Simulation summary

Within r2SCAN+rVV10, the reaction Hf(MeCp)2Me(OMe) → C14H19HfO* + H* (by C-H scission; Hf(MeCp)2Me(OMe) = methoxo(methyl)bis(methylcyclopentadienyl)hafnium) at a full inhibitor layer of ethanol (bound by EtOH → C2H5O* + ½ H2; 5.7 per nm²), less one molecule per cell, on clean Ru(0001) (1.57 nm² surface unit cell) (remark: not checked against measurements; the inhibitors move aside, over an unknown barrier) is found to have a reaction energy from the separated reactants to the adsorbed products of -0.38 eV.